Simulation summary

Al4BAs4Sb (Cm) was studied in PBE+D4, where its Voigt–Reuss–Hill shear modulus equals 44.16 GPa, its aggregate Young's modulus Y (VRH) equals 110.8 GPa, its ν_H equals 0.255 and its calculated Vickers hardness (empirical relation) equals 6.668 GPa.

chalcopyrite magnesium silicon phosphide (I4̄2d, No. 122) was studied in PBEsol, where its Voigt–Reuss–Hill shear modulus equals 31.98 GPa, its aggregate Young's modulus Y (VRH) equals 84.10 GPa, its elastic modulus C11 equals 123.9 GPa, its elastic modulus C12 equals 54.76 GPa, its elastic modulus C13 equals 65.47 GPa and its elastic modulus C33 equals 78.47 GPa.

Na₂TaNbO₆ (R3, No. 146) was studied in SevenNet-0 (machine-learned potential), where its Voigt–Reuss–Hill shear modulus equals 51.44 GPa, its aggregate Young's modulus Y (VRH) equals 133.7 GPa, its elastic modulus C11 equals 199.2 GPa, its elastic modulus C12 equals 70.40 GPa, its elastic modulus C13 equals 69.24 GPa and its elastic modulus C33 equals 184.6 GPa.

Ag₃Pd (Pm3̄m, No. 221) was studied in MACE-MPA-0 (machine-learned potential), where its Voigt–Reuss–Hill shear modulus equals 36.32 GPa, its aggregate Young's modulus Y (VRH) equals 97.22 GPa, its highest Γ-point phonon frequency of the simulation cell equals 162.1 cm⁻¹, its mixing energy relative to Ag and Pd in the Fm3̄m structure equals -60.02 meV per atom, its ν_H equals 0.338 and its longitudinal sound velocity v_l (polycrystalline) equals 3.789 km/s.

LuZrPt₂Au₂ (Cm, No. 8) was studied in SevenNet-l3i5 (machine-learned potential), where its Voigt–Reuss–Hill shear modulus equals 42.64 GPa, its aggregate Young's modulus Y (VRH) equals 116.3 GPa and its highest Γ-point phonon frequency of the simulation cell equals 183.6 cm⁻¹.

YAl₃N₄ (Cmmm, No. 65) was studied in r2SCAN, where its Voigt–Reuss–Hill shear modulus equals 154.0 GPa, its aggregate Young's modulus Y (VRH) equals 377.6 GPa, its ν_H equals 0.226, its longitudinal sound velocity v_l (polycrystalline) equals 9.601 km/s, its transverse elastic wave velocity in the polycrystal equals 5.713 km/s and its elastic Debye temperature θ_D equals 875.9 K.

LiAgO (I4/mmm, No. 139) was studied in r2SCAN, where its Voigt–Reuss–Hill shear modulus equals 25.43 GPa, its aggregate Young's modulus Y (VRH) equals 68.37 GPa, its elastic modulus C11 equals 118.7 GPa, its elastic modulus C12 equals 82.44 GPa, its elastic modulus C13 equals 42.84 GPa and its elastic modulus C33 equals 100.3 GPa.

Within LDA, BaAg2TiS4 (I222) is found to have a Voigt–Reuss–Hill shear modulus of 15.58 GPa, an aggregate Young's modulus Y (VRH) of 42.47 GPa, a ν_H of 0.363, a longitudinal sound velocity v_l (polycrystalline) of 3.816 km/s, a transverse elastic wave velocity in the polycrystal of 1.767 km/s and an elastic Debye temperature θ_D of 211.4 K.

Within PET-OMat-S (machine-learned potential), Hf₃Ru₃BiAsP (P6̄, No. 174) is found to have a Voigt–Reuss–Hill shear modulus of 61.30 GPa, an aggregate Young's modulus Y (VRH) of 161.9 GPa, a highest Γ-point phonon frequency of the simulation cell of 338.8 cm⁻¹, an alloy formation enthalpy from the P3 parent compounds Hf₃Ru₃BiAs₂ and Hf₃Ru₃BiP₂ of -11.55 meV per atom, a ν_H of 0.321 and a longitudinal sound velocity v_l (polycrystalline) of 4.350 km/s.

Within PET-OMAD-S (machine-learned potential), Au2CdHfSn2 (R3m) is found to have a Voigt–Reuss–Hill shear modulus of 23.73 GPa, an aggregate Young's modulus Y (VRH) of 65.81 GPa, an elastic modulus C11 of 132.1 GPa, an elastic modulus C12 of 81.66 GPa, an elastic modulus C13 of 76.85 GPa and an elastic modulus C33 of 134.7 GPa.

Within SevenNet-l3i5 (machine-learned potential), Hf₆CoNi₃Si₆ (Cm, No. 8) is found to have a Voigt–Reuss–Hill shear modulus of 65.10 GPa, an aggregate Young's modulus Y (VRH) of 174.0 GPa, a highest Γ-point phonon frequency of the simulation cell of 391.3 cm⁻¹, an alloy formation enthalpy from the Cmcm parent compounds Hf₃Co₂Si₃ and Hf₃Ni₂Si₃ of -1.474 meV per atom, a ν_H of 0.336 and a longitudinal sound velocity v_l (polycrystalline) of 5.132 km/s.

Cs₂Ga₂Te₃S (P1, No. 1) was studied in PET-OMat-S+D3(BJ) (machine-learned potential), where its Voigt–Reuss–Hill shear modulus equals 4.97 GPa, its aggregate Young's modulus Y (VRH) equals 13.00 GPa, its highest Γ-point phonon frequency of the simulation cell equals 330.6 cm⁻¹, its alloy formation enthalpy from the C2/c parent compounds CsGaS₂ and CsGaTe₂ equals 12.08 meV per atom, its ν_H equals 0.307 and its longitudinal sound velocity v_l (polycrystalline) equals 1.993 km/s.

Within PET-MAD-S 1.6+D3(BJ) (machine-learned potential), SrCaSbI (P4/mmm, No. 123) is found to have a Voigt–Reuss–Hill shear modulus of 24.85 GPa, an aggregate Young's modulus Y (VRH) of 60.41 GPa and a ν_H of 0.216.

TaZrNb₂W₂ (Pmma, No. 51) was studied in MACE-MPA-0 (machine-learned potential), where its Voigt–Reuss–Hill shear modulus equals 66.90 GPa, its aggregate Young's modulus Y (VRH) equals 179.1 GPa and its highest Γ-point phonon frequency of the simulation cell equals 242.4 cm⁻¹.

Within MACE-MPA-0 (machine-learned potential), CoCu (P-6m2) is found to have a Voigt–Reuss–Hill shear modulus of 59.22 GPa, an aggregate Young's modulus Y (VRH) of 158.4 GPa, an elastic modulus C11 of 278.5 GPa, an elastic modulus C12 of 175.1 GPa, an elastic modulus C13 of 74.31 GPa and an elastic modulus C33 of 273.1 GPa.

Within PET-OMAD-S (machine-learned potential), MgZnSe2 (P3m1) is found to have a Voigt–Reuss–Hill shear modulus of 17.77 GPa, an aggregate Young's modulus Y (VRH) of 47.98 GPa, an elastic modulus C11 of 78.66 GPa, an elastic modulus C12 of 43.48 GPa, an elastic modulus C13 of 35.55 GPa and an elastic modulus C33 of 92.53 GPa.

Mg₆As₂BiSb (Fmm2, No. 42) was studied in PBE, where its Voigt–Reuss–Hill shear modulus equals 18.59 GPa, its aggregate Young's modulus Y (VRH) equals 47.96 GPa, its highest Γ-point phonon frequency of the simulation cell equals 304.3 cm⁻¹ and its alloy formation enthalpy from the Pm parent compounds Mg₃AsSb and Mg₃AsBi equals -0.150 meV per atom.

InBAsP (I2₁2₁2₁, No. 24) was studied in MACE-MPA-0 (machine-learned potential), where its Voigt–Reuss–Hill shear modulus equals 22.78 GPa, its aggregate Young's modulus Y (VRH) equals 61.42 GPa, its highest Γ-point phonon frequency of the simulation cell equals 447.4 cm⁻¹, its alloy formation enthalpy from the P4̄m2 parent compounds InBAs₂ and InBP₂ equals -14.41 meV per atom, its ν_H equals 0.348 and its calculated Vickers hardness (empirical relation) equals 3.440 GPa.

AlInO₃ (R3c, No. 161) was studied in SevenNet-l3i5 (machine-learned potential), where its Voigt–Reuss–Hill shear modulus equals 91.92 GPa, its aggregate Young's modulus Y (VRH) equals 233.1 GPa, its highest Γ-point phonon frequency of the simulation cell equals 668.5 cm⁻¹, its alloy formation enthalpy from the R3̄c parent compounds In₂O₃ and Al₂O₃ equals 58.16 meV per atom, its ν_H equals 0.268 and its longitudinal sound velocity v_l (polycrystalline) equals 6.969 km/s.

CoNiGeSi (Pmc21) was studied in MACE-MPA-0 (machine-learned potential), where its Voigt–Reuss–Hill shear modulus equals 65.94 GPa, its aggregate Young's modulus Y (VRH) equals 173.8 GPa, its ν_H equals 0.318, its longitudinal sound velocity v_l (polycrystalline) equals 5.870 km/s, its transverse elastic wave velocity in the polycrystal equals 3.035 km/s and its elastic Debye temperature θ_D equals 434.0 K.

Zn₃GaAlN₄ (Cc, No. 9) was studied in PET-OMAD-S+D3(BJ) (machine-learned potential), where its Voigt–Reuss–Hill shear modulus equals 27.73 GPa, its aggregate Young's modulus Y (VRH) equals 76.24 GPa, its ν_H equals 0.374, its longitudinal sound velocity v_l (polycrystalline) equals 5.452 km/s, its transverse elastic wave velocity in the polycrystal equals 2.442 km/s and its elastic Debye temperature θ_D equals 341.6 K.

Cd2MgZnSe4 (Pm) was studied in PET-OMat-S (machine-learned potential), where its Voigt–Reuss–Hill shear modulus equals 17.33 GPa, its aggregate Young's modulus Y (VRH) equals 46.24 GPa, its highest Γ-point phonon frequency of the simulation cell equals 275.3 cm⁻¹, its alloy formation enthalpy from the Pmc21 parent compounds CdZnSe₂ and CdMgSe₂ equals 3.334 meV per atom, its ν_H equals 0.334 and its longitudinal sound velocity v_l (polycrystalline) equals 3.824 km/s.

PdPtSi₂ (Pmc2₁, No. 26) was studied in MACE-MPA-0 (machine-learned potential), where its Voigt–Reuss–Hill shear modulus equals 62.73 GPa, its aggregate Young's modulus Y (VRH) equals 167.2 GPa and its highest Γ-point phonon frequency of the simulation cell equals 347.9 cm⁻¹.

ordered Ga₁.₅Al₀.₅O₃ (R3, No. 146) was studied in PBEsol, where its Voigt–Reuss–Hill shear modulus equals 107.0 GPa, its aggregate Young's modulus Y (VRH) equals 277.1 GPa, its elastic modulus C11 equals 402.8 GPa, its elastic modulus C12 equals 172.9 GPa, its elastic modulus C13 equals 128.0 GPa and its elastic modulus C33 equals 369.6 GPa.